Calculated properties

We ran PBEsol on Lu7Te (Cmcm) (r2SCAN-relaxed structure, a < b < c) (remark: a lower, magnetic state may exist) and found that its Sharvin conductance per unit area through the (001) plane is 0.176 ×10¹⁵ S/m², its Sharvin conductance per unit area through the (100) plane is 0.424 ×10¹⁵ S/m², its Sharvin conductance per unit area through the (010) plane is 0.171 ×10¹⁵ S/m², its Sharvin conductance per unit area through the (110) plane is 0.410 ×10¹⁵ S/m², its Sharvin conductance per unit area through the (101) plane is 0.417 ×10¹⁵ S/m² and its Sharvin conductance per unit area through the (011) plane is 0.174 ×10¹⁵ S/m². We ran r²SCAN + SOC on ScOs2 (P63/mmc) (r2SCAN-relaxed structure) and found that its Sharvin conductance per unit area through the (0001) plane is 0.808 ×10¹⁵ S/m², its Sharvin conductance per unit area through the (10-10) plane is 0.419 ×10¹⁵ S/m², its Sharvin conductance per unit area through the (11-20) plane is 0.424 ×10¹⁵ S/m² and its Sharvin conductance per unit area through the (10-11) plane is 0.588 ×10¹⁵ S/m². We ran RPBE on YNi4Si (Cmmm) (a < b setting) (remark: not checked against measurements) and found that its Sharvin conductance per unit area through the (001) plane is 0.659 ×10¹⁵ S/m², its Sharvin conductance per unit area through the (100) plane is 0.561 ×10¹⁵ S/m², its Sharvin conductance per unit area through the (010) plane is 0.706 ×10¹⁵ S/m², its Sharvin conductance per unit area through the (110) plane is 0.591 ×10¹⁵ S/m², its Sharvin conductance per unit area through the (101) plane is 0.626 ×10¹⁵ S/m² and its Sharvin conductance per unit area through the (011) plane is 0.694 ×10¹⁵ S/m². When Fe3Al2Si4 (Cmcm) (DFT-r2SCAN optimised structure, a0 < c0 < b0) is calculated with HSE06, the Sharvin conductance per unit area through the (001) plane is 0.0851 ×10¹⁵ S/m², the Sharvin conductance per unit area through the (100) plane is 0.541 ×10¹⁵ S/m², the Sharvin conductance per unit area through the (010) plane is 0.0845 ×10¹⁵ S/m², the Sharvin conductance per unit area through the (110) plane is 0.519 ×10¹⁵ S/m², the Sharvin conductance per unit area through the (101) plane is 0.510 ×10¹⁵ S/m² and the Sharvin conductance per unit area through the (011) plane is 0.0834 ×10¹⁵ S/m². We ran LAK on La3Pd4Si4 (Immm) (r2SCAN-relaxed structure, a < b < c) and found that its Sharvin conductance per unit area through the (001) plane is 0.269 ×10¹⁵ S/m², its Sharvin conductance per unit area through the (100) plane is 0.479 ×10¹⁵ S/m², its Sharvin conductance per unit area through the (010) plane is 0.453 ×10¹⁵ S/m², its Sharvin conductance per unit area through the (110) plane is 0.464 ×10¹⁵ S/m², its Sharvin conductance per unit area through the (101) plane is 0.477 ×10¹⁵ S/m² and its Sharvin conductance per unit area through the (011) plane is 0.451 ×10¹⁵ S/m². We ran HSE06 on B2 rhodium aluminide (r2SCAN-relaxed structure) and found that its Sharvin conductance per unit area through the (001) plane is 0.437 ×10¹⁵ S/m², its Sharvin conductance per unit area through the (110) plane is 0.387 ×10¹⁵ S/m² and its Sharvin conductance per unit area through the (111) plane is 0.392 ×10¹⁵ S/m². We ran r²SCAN + SOC on shandite-type Rh3Tl2S2 (r2SCAN-relaxed structure) and found that its Sharvin conductance per unit area through the (0001) plane is 0.401 ×10¹⁵ S/m², its Sharvin conductance per unit area through the (10-10) plane is 0.372 ×10¹⁵ S/m², its Sharvin conductance per unit area through the (11-20) plane is 0.369 ×10¹⁵ S/m² and its Sharvin conductance per unit area through the (10-11) plane is 0.385 ×10¹⁵ S/m². When Y3AlC3 (Pmma) (r2SCAN-relaxed structure, b < a < c) is calculated with HSE06 (remark: without dispersion, so weakly bound layers or chains may lie too far apart), the Sharvin conductance per unit area through the (001) plane is 0.199 ×10¹⁵ S/m², the Sharvin conductance per unit area through the (100) plane is 0.309 ×10¹⁵ S/m², the Sharvin conductance per unit area through the (010) plane is 0.306 ×10¹⁵ S/m², the Sharvin conductance per unit area through the (110) plane is 0.347 ×10¹⁵ S/m², the Sharvin conductance per unit area through the (101) plane is 0.295 ×10¹⁵ S/m² and the Sharvin conductance per unit area through the (011) plane is 0.300 ×10¹⁵ S/m². When YCoC2 (Amm2) (r2SCAN structure, axes a < b < c) is calculated with HSE06, the Sharvin conductance per unit area through the (001) plane is 0.147 ×10¹⁵ S/m², the Sharvin conductance per unit area through the (100) plane is 0.189 ×10¹⁵ S/m², the Sharvin conductance per unit area through the (010) plane is 0.170 ×10¹⁵ S/m², the Sharvin conductance per unit area through the (110) plane is 0.181 ×10¹⁵ S/m², the Sharvin conductance per unit area through the (101) plane is 0.184 ×10¹⁵ S/m² and the Sharvin conductance per unit area through the (011) plane is 0.168 ×10¹⁵ S/m². We ran PBEsol on MgPd2 (Pnma) (r2SCAN structure, axes b < a < c) and found that its Sharvin conductance per unit area through the (001) plane is 0.426 ×10¹⁵ S/m², its Sharvin conductance per unit area through the (100) plane is 0.460 ×10¹⁵ S/m², its Sharvin conductance per unit area through the (010) plane is 0.288 ×10¹⁵ S/m², its Sharvin conductance per unit area through the (110) plane is 0.370 ×10¹⁵ S/m², its Sharvin conductance per unit area through the (101) plane is 0.464 ×10¹⁵ S/m² and its Sharvin conductance per unit area through the (011) plane is 0.326 ×10¹⁵ S/m². We ran LAK on YNiIn2 (Cmcm) (r2SCAN structure, axes a < c < b) and found that its Sharvin conductance per unit area through the (001) plane is 0.312 ×10¹⁵ S/m², its Sharvin conductance per unit area through the (100) plane is 0.461 ×10¹⁵ S/m², its Sharvin conductance per unit area through the (010) plane is 0.324 ×10¹⁵ S/m², its Sharvin conductance per unit area through the (110) plane is 0.452 ×10¹⁵ S/m², its Sharvin conductance per unit area through the (101) plane is 0.430 ×10¹⁵ S/m² and its Sharvin conductance per unit area through the (011) plane is 0.347 ×10¹⁵ S/m². When Zr4NiP (P4/mcc) (r2SCAN-relaxed structure) is calculated with PBEsol, the Sharvin conductance per unit area through the (001) plane is 0.445 ×10¹⁵ S/m², the Sharvin conductance per unit area through the (100) plane is 0.381 ×10¹⁵ S/m², the Sharvin conductance per unit area through the (110) plane is 0.383 ×10¹⁵ S/m², the Sharvin conductance per unit area through the (101) plane is 0.447 ×10¹⁵ S/m² and the Sharvin conductance per unit area through the (111) plane is 0.439 ×10¹⁵ S/m².